HCHO* → CH₂* + O* on Cp-precovered Ru(0001) (1.9 Cp/nm²) (1.59 nm² of surface per periodic cell) was studied in harmonic transition-state theory on optB88-vdW//rev-vdW-DF2 (remark: the same calculation in rev-vdW-DF2 missed its lab check on clean surfaces' barriers; any barrier to entering the layer is left out), where its log10 of the reactive sticking probability at 300 °C, assuming no blocking by the layer equals -0.1.